DFT-r2SCAN gives tetragonal BiTaO4 (bismuth tantalate) (I4_1/a, #88) an O 2p orbital occupancy per atom of 4.9 and a centre of gravity of the occupied O 2p states with respect to the top of the valence band of -2.89 eV. DFT-r2SCAN predicts that tetragonal AlGaZn2Ba (I-4m2, #119) has a Ga 4p orbital occupancy per atom of 2.9, a centroid of the occupied Ga 4p PDOS (EF = 0) of -2.52 eV, an Al 3p orbital occupancy per atom of 2.7 and a centroid of the occupied Al 3p PDOS (EF = 0) of -2.60 eV. DFT-r2SCAN gives orthorhombic AmFr2O3 (Cmc2_1, #36) an Am 6d orbital occupancy per atom of 1.6, a centre of gravity of the occupied Am 6d states with respect to the top of the valence band of -3.03 eV, an Am 5f orbital occupancy per atom of 5.9, a centre of gravity of the occupied Am 5f states with respect to the top of the valence band of -1.27 eV, an O 2p orbital occupancy per atom of 4.9 and a centre of gravity of the occupied O 2p states with respect to the top of the valence band of -2.37 eV. DFT-r2SCAN gives monoclinic Pd5Te7 (C2/m, #12) a Pd 4d orbital occupancy per atom of 9.2, a centroid of the occupied Pd 4d PDOS (EF = 0) of -3.17 eV, a Te 5s orbital occupancy per atom of 1.8, a centroid of the occupied Te 5s PDOS (EF = 0) of -11.64 eV, a Te 5p orbital occupancy per atom of 4.1 and a centroid of the occupied Te 5p PDOS (EF = 0) of -3.40 eV. DFT-r2SCAN predicts that BaIrCu2 (R-3m) has a Ba 5p orbital occupancy per atom of 6.0, a centroid of the occupied Ba 5p PDOS (EF = 0) of -13.86 eV, an Ir 5d orbital occupancy per atom of 8.5, a centroid of the occupied Ir 5d PDOS (EF = 0) of -2.16 eV, a Cu 3d orbital occupancy per atom of 9.7 and a centroid of the occupied Cu 3d PDOS (EF = 0) of -3.13 eV. DFT-r2SCAN predicts that tetragonal Fe5Ti2SiB2 (P4/mbm, #127) has a Ti 3d orbital occupancy per atom of 2.9, a centroid of the occupied Ti 3d PDOS (EF = 0) of -2.24 eV, a Fe 3d orbital occupancy per atom of 7.0, a centroid of the occupied Fe 3d PDOS (EF = 0) of -2.03 eV, a Si 3p orbital occupancy per atom of 3.0 and a centroid of the occupied Si 3p PDOS (EF = 0) of -4.37 eV. DFT-r2SCAN gives tetragonal RhNi2Ge (P4/mmm, #123) a Ni 3d orbital occupancy per atom of 8.8, a centroid of the occupied Ni 3d PDOS (EF = 0) of -1.88 eV, a Rh 4d orbital occupancy per atom of 8.4, a centroid of the occupied Rh 4d PDOS (EF = 0) of -2.95 eV, a Ge 4s orbital occupancy per atom of 1.5 and a centroid of the occupied Ge 4s PDOS (EF = 0) of -9.52 eV. r²SCAN+rVV10 predicts that triclinic Sn2YTlCl8 (P-1, #2) has a Tl 6s orbital occupancy per atom of 2.0, a centre of gravity of the occupied Tl 6s states with respect to the top of the valence band of -3.25 eV, a Tl 6p orbital occupancy per atom of 0.7, an Y 4d orbital occupancy per atom of 1.6, a Sn 5s orbital occupancy per atom of 1.9 and a centre of gravity of the occupied Sn 5s states with respect to the top of the valence band of -4.35 eV. DFT-r2SCAN predicts that tetragonal AlNi2Sc3 (P4/mmm, #123) has a Sc 3d orbital occupancy per atom of 1.9, a centroid of the occupied Sc 3d PDOS (EF = 0) of -2.07 eV, a Ni 3d orbital occupancy per atom of 8.9, a centroid of the occupied Ni 3d PDOS (EF = 0) of -2.10 eV, an Al 3p orbital occupancy per atom of 2.5 and a centroid of the occupied Al 3p PDOS (EF = 0) of -2.44 eV. r²SCAN+rVV10 gives triclinic C15H18Cl2O3 (P-1, #2) a Cl 3p orbital occupancy per atom of 5.1 and a centre of gravity of the occupied Cl 3p states with respect to the top of the valence band of -2.63 eV. r²SCAN+rVV10 predicts that monoclinic AcGaCs2I6 (C2/m, #12) has a Cs 5p orbital occupancy per atom of 6.0, a centre of gravity of the occupied Cs 5p states with respect to the top of the valence band of -8.11 eV, a Ga 4s orbital occupancy per atom of 1.9, a centre of gravity of the occupied Ga 4s states with respect to the top of the valence band of -3.28 eV, a Ga 4p orbital occupancy per atom of 1.1 and an Ac 6d orbital occupancy per atom of 1.8. r²SCAN+rVV10 gives orthorhombic BiRb5O4F2 (Amm2, #38) an O 2p orbital occupancy per atom of 5.1, a centre of gravity of the occupied O 2p states with respect to the top of the valence band of -0.72 eV, a F 2p orbital occupancy per atom of 5.8 and a centre of gravity of the occupied F 2p states with respect to the top of the valence band of -1.56 eV.